Computed values

BaMg9Zn3 (C2/m) / r2SCAN meta-GGA / absorption cross section per unit volume of a small sphere in water from 400 to 700 nm: 10 μm²/μm³ / absorption cross section per unit volume of a small sphere in water from 700 to 1350 nm: 2.4 μm²/μm³
SrLaPt10 (Pmmm, #47) / r2SCAN meta-GGA / absorption cross section per unit volume of a small sphere in water from 400 to 700 nm: 14 μm²/μm³ / absorption cross section per unit volume of a small sphere in water from 700 to 1350 nm: 4.1 μm²/μm³
La2Ni4RhSb3 (P-4m2, #115) / r2SCAN meta-GGA / absorption cross section per unit volume of a small sphere in water from 400 to 700 nm: 18 μm²/μm³ / absorption cross section per unit volume of a small sphere in water from 700 to 1350 nm: 6.6 μm²/μm³
ZrTi2AgN (P4/mmm) / r2SCAN meta-GGA / absorption cross section per unit volume of a small sphere in water from 400 to 700 nm: 16 μm²/μm³ / absorption cross section per unit volume of a small sphere in water from 700 to 1350 nm: 4.7 μm²/μm³